When the (110) surface of ScVAl2 (Pmmm) (6.9 Å film) is calculated with GGA-PBEsol, the surface energy per unit area is 1.59 J/m^2.
We ran GGA-PBE on the (10-11) surface of Nb2WMo2 (R-3m) (11.3 Å film) (remark: doubtful: it includes the strain energy of another functional's geometry) and found that its surface energy per unit area is 2.96 J/m^2.
We ran LDA on a (010) slab of scotlandite (PbSO3) (10.6 Å thick layer) (remark: doubtful: it includes the strain energy of another functional's geometry) and found that its surface energy per unit area is 0.48 J/m^2.
When a (001) slab of iridium cobalt germanide IrCoGe2 (P2_1) (9.6 Å thick layer) is calculated with GGA-PBEsol, the surface energy per unit area is 1.39 J/m^2.
We ran PET-MAD-S 1.6 (machine-learned potential) on a (100) slab of lanthanum copper germanide LaCu2Ge2 (I4/mmm) (4.2 Å thick layer) and found that its surface energy per unit area is 1.35 J/m^2.
We ran PBE+D3 on a (11-20) slab of thallium gold phosphide TlAuP2 (R3m) (6.1 Å thick layer) (remark: doubtful: it includes the strain energy of another functional's geometry) and found that its surface energy per unit area is 0.49 J/m^2.
We ran SevenNet-0+D3(BJ) (machine-learned potential) on a (010) slab of Al2GeSiO7 (Cm) (3.9 Å thick layer) and found that its surface energy per unit area is 2.29 J/m^2.
When a (110) slab of chalcopyrite MgGeP2 (8.2 Å thick layer) is calculated with GGA-PBEsol, the surface energy per unit area is 0.80 J/m^2.
When a (10-10) slab of copper nickel telluride CuNiTe2 (P-3m1) (7.2 Å thick layer) is calculated with PET-OMat-S (machine-learned potential), the surface energy per unit area is 0.33 J/m^2.
We ran MACE-MPA-0 (machine-learned potential) on a (001) slab of B1 CsBr (14.4 Å thick layer) and found that its surface energy per unit area is 0.09 J/m^2.
We ran r2SCAN+rVV10 on a (100) slab of Ag3Al intermetallic (Pmmn) (9.2 Å thick layer) (remark: doubtful: it includes the strain energy of another functional's geometry) and found that its surface energy per unit area is 1.19 J/m^2.
We ran GGA-PBE on a (101) slab of RuCuAl4 intermetallic (P4/mmm) (13.4 Å thick layer) (remark: doubtful: it includes the strain energy of another functional's geometry) and found that its surface energy per unit area is 1.21 J/m^2.
Experimentally, ZrO2 (tetragonal, P42/nmc) has a mean surface energy of 0.9 J/m² (nanostructure, surface enthalpy, nanocrystalline samples, area from XRD crystallite size, oxide melt solution calorimetry). When the (100) surface of ZrO2 (P42/nmc) (5.4 Å film) is calculated with optB88-vdW, the surface energy per unit area is 1.98 J/m^2.
We ran GGA-PBE on the (11-20) surface of In4AlP3As2 (R3m) (6.3 Å film) and found that its surface energy per unit area is 0.60 J/m^2.
When a (100) slab of vanadium sulfide VS2 (P4_2/mnm) (14.2 Å thick layer) is calculated with SevenNet-l3i5 (machine-learned potential), the surface energy per unit area is -0.03 J/m^2.
We ran GGA-PBEsol on a (110) slab of TiWNi2 intermetallic (P4/mmm) (7.5 Å thick layer) and found that its surface energy per unit area is 2.63 J/m^2.
When a (0001) slab of indium copper oxide InCu3O2 (R-3m) (6.5 Å thick layer) is calculated with r²SCAN, the surface energy per unit area is 0.13 J/m^2.
Measurements on In (phase not stated) find a mean surface energy of 0.674 J/m² (high temperature, printed temperature unit doubtful). We ran GGA-PBEsol on a (001) slab of In (Im-3m) (9.3 Å thick layer) and found that its surface energy per unit area is 0.51 J/m^2.
We ran PET-OMat-S (machine-learned potential) on the (100) surface of AlGaN2 (P-4m2) (4.7 Å film) and found that its surface energy per unit area is 2.06 J/m^2.
When a (100) slab of FeCo2Ni2 intermetallic (C2/m) (14.2 Å thick layer) is calculated with GGA-PBEsol, the surface energy per unit area is 2.89 J/m^2.
We ran GGA-PBE on the (001) surface of rock-salt HfN (Fm-3m) (6.8 Å film) and found that its surface energy per unit area is 1.45 J/m^2.
When a (10-10) slab of RhCo2 intermetallic (P-3m1) (11.3 Å thick layer) is calculated with RPBE (remark: doubtful: it includes the strain energy of another functional's geometry), the surface energy per unit area is 1.99 J/m^2.
When a (11-20) slab of InGaAsSb (P3m1) (8.6 Å thick layer) is calculated with r²SCAN (remark: doubtful: it includes the strain energy of another functional's geometry), the surface energy per unit area is 0.48 J/m^2.
We ran GGA-PBE on a (11-20) slab of Mn2SbBi (P-6m2) (6.3 Å thick layer) and found that its surface energy per unit area is 0.84 J/m^2.
When a (11-20) slab of gallium aluminum arsenide Ga3AlAs4 (P3m1) (4.0 Å thick layer) is calculated with GGA-PBEsol, the surface energy per unit area is 0.56 J/m^2.
When the (010) surface of orthorhombic ZnSiN2 (Pna21) (9.4 Å film) is calculated with PBE+D3(BJ) (remark: doubtful: it includes the strain energy of another functional's geometry), the surface energy per unit area is 2.42 J/m^2.
We ran PET-OMAD-S (machine-learned potential) on a (010) slab of Pt4GeSi (C2/m) (6.0 Å thick layer) and found that its surface energy per unit area is 1.64 J/m^2.
We ran PET-OMAD-S (machine-learned potential) on a (100) slab of lead cadmium telluride Pb3Cd2Te5 (C2/m) (6.4 Å thick layer) and found that its surface energy per unit area is 0.47 J/m^2.
We ran GGA-PBEsol on a (11-20) slab of mercury gallium aluminum oxide HgGaAlO4 (R3m) (4.7 Å thick layer) and found that its surface energy per unit area is 0.42 J/m^2.
We ran PET-OMAD-S (machine-learned potential) on a (10-10) slab of tantalum niobium carbide TaNbC2 (R-3m) (5.5 Å thick layer) and found that its surface energy per unit area is 3.57 J/m^2.
When a (110) slab of tin platinum sulfide SnPtS4 (Imma) (7.6 Å thick layer) is calculated with LDA (remark: doubtful: it includes the strain energy of another functional's geometry), the surface energy per unit area is 0.69 J/m^2.
We ran LDA on a (110) slab of TaNb2CN2 (I4mm) (8.8 Å thick layer) (remark: doubtful: it includes the strain energy of another functional's geometry) and found that its surface energy per unit area is 1.66 J/m^2.